Computed values

## CsHSO4 [P21/c], (001) surface, ending in H over O, from the bulk band edges
DFT-HSE06 results
conduction band minimum below the vacuum level: 0.46 eV

## F2 Hg1 [Fm-3m], (331) surface plane, top layer F, then Hg, from the bulk band edges
DFT-HSE06 results
conduction band minimum below the vacuum level: 5.94 eV

## TiTa3O6 [R-3], (11-20) surface, ending in O over O (out of TaO2), TaO (out of TaO2) and TaO, from the bulk band edges
r²SCAN+U results
conduction band minimum below the vacuum level: 4.41 eV

## Ba2 H6 Ru1 [Fm-3m], (331) surface plane, top layer 2 H, then BaH, from the bulk band edges
DFT-HSE06 results
conduction band minimum below the vacuum level: 1.07 eV